CaSO (space group Imm2) by DFT-HSE06 => mean atomic volume 18.3 Å³ per atom
Al2Ga6P5Sb3 (space group R3m), ε_biax = +0.8% in the (11-20) plane by DFT-r2SCAN => strain-induced change in total energy 1.320 meV atom⁻¹, mean in-plane stress (negative in compression) 1.197 GPa
Pb2SiS4 (lead thiosilicate) (space group P21/m) by DFT-PBEsol (remark: without LO-TO splitting) => highest-frequency Γ mode without LO–TO splitting 530 cm-1
Ti4AlN3 (space group P63/mmc), +1.8% shear strain between [1-100] and [11-20] by DFT-r2SCAN => strain-induced change in total energy 1.713 meV atom⁻¹, shear stress τ 2.809 GPa
Ag8ScZr (space group C2/m) by PET-MAD-S 1.6 (machine-learned potential) => shear modulus (VRH average) 29.74 GPa, modulus of elasticity (Hill average) 80.55 GPa, Poisson's ratio (Hill) 0.354, longitudinal acoustic velocity (polycrystalline average) 3.805 km s⁻¹, shear sound speed (polycrystalline) 1.808 km s⁻¹, Debye temperature (elastic) 230.1 K
CoTa7 (space group Im-3m) by PET-OMat-S (machine-learned potential) => mean atomic volume 17.3 Å³ per atom
Ga2MoTi2 (space group P4/mbm) by PET-OMat-S (machine-learned potential) => elastic stiffness constant C11 -296.6 GPa, elastic stiffness constant C12 670.5 GPa, elastic stiffness constant C13 90.65 GPa, elastic stiffness constant C33 207.8 GPa, elastic stiffness constant C44 94.84 GPa
CaSbAsO6 (space group P-31m), at the lattice parameters of SrSbAsO6 by DFT-PBEsol => effective mass of electrons 0.46 m₀
rutile niobium dioxide by PET-OMat-S (machine-learned potential) => bulk modulus K 231 GPa [observed: NbO2 (tetragonal, I41/a): bulk modulus 235.42 GPa (296 K, adiabatic, Hill average from single-crystal constants, ultrasonic pulse)]
RbIrBiO6 (space group P312) by MACE-MPA-0 (machine-learned potential) => formation energy from the elements -1.11 eV/atom
GdTe2 (gadolinium ditelluride) (space group P4/nmm) by DFT-PBEsol => unit-cell edge length a 4.387 Å, cell length c 8.849 Å, density 8.043 g/cm^3, average distance from each atom to its closest neighbor 3.150 Å, distance from gadolinium to the closest atom in its first coordination shell 3.173 Å, longest Gd–X distance (X = first-shell neighbor) 3.256 Å
PbGeSi3 (space group Imm2) by WC (remark: doubtful: it includes the strain energy of another functional's geometry) => formation energy from the elements 0.23 eV/atom
TiVS4 (space group P-3m1) by MS-B86bl (remark: doubtful: it includes the strain energy of another functional's geometry) => formation energy from the elements -1.01 eV/atom
C7H7Cl2CuN7 (space group P-1), 1.5 GPa by r2SCAN+D3(BJ) => total magnetic moment per atom 0.04 μB/atom
Ni2Pd2PtFe2 (space group C2/m) by MACE-MPA-0 (machine-learned potential) => formation energy from the elements -0.09 eV/atom
CrPd2Zn6 (space group C2/m), on the lattice of CrPd2Au6 by MS-PBEl => total magnetic moment per atom 0.47 μB/atom
TaMo6 (space group I4/mmm) by r2SCAN+SOC => density of states within about 0.2 eV of the Fermi energy 0.441 states/eV per atom
TiZrHfN3 (space group Cm) by optB88-vdW (remark: doubtful: it includes the strain energy of another functional's geometry) => relative energy E_rel (reference: P2/m ordering) -7.836 meV atom⁻¹
Au5Nb (space group Cmmm), ε_biax = +2% in the (001) plane by DFT-r2SCAN => unit-cell edge length a 4.481 Å, lattice parameter b 12.22 Å, cell length c 3.899 Å, density 16.77 g/cm^3, average distance from each atom to its closest neighbor 2.791 Å, distance from niobium to the closest atom in its first coordination shell 2.793 Å
NiPt2Ta (space group I4/mmm), uniaxially strained by +2% along [001] by DFT-r2SCAN => density of states within about 0.2 eV of the Fermi energy 0.396 states/eV per atom, average vF 5.195 10⁵ m/s, strain-induced change in total energy 4.596 meV atom⁻¹, tension-positive uniaxial stress 5.146 GPa
Co8Fe4AlSi3 (space group Pm-3m), +3% biaxial strain in the (001) plane by DFT-PBEsol => mean atomic volume 11.1 Å³ per atom
AlGaIn4N3As3 (space group Cm), 15 GPa by DFT-r2SCAN => calculated energy gap 0.00 eV
Be4HgSe2Te3 (space group R3m) by DFT-r2SCAN => directionally averaged hole effective mass (harmonic mean) 0.356 m₀
HfTlAg3S4 (space group P-43m) by BEEF-vdW (remark: without LO-TO splitting) => highest-frequency Γ mode without LO–TO splitting 373 cm-1